Pd4AuSn (C2/m), -0.75% uniaxial strain along [001] by HSE06 -> density of states within about 0.2 eV of the Fermi energy 0.298 states/eV per atom, strain energy Es 0.235 meV atom⁻¹, applied uniaxial stress (σ > 0 for tension) -0.667 GPa